Benchmark for CsC8 (P6222)

### C44
| source | value | notes |
|---|---|---|
| r²SCAN | 4.5 GPa | calculated |
| experiment | 3.07 GPa | stage-1, 295 K, from TA phonon dispersion slope, inelastic neutron scattering |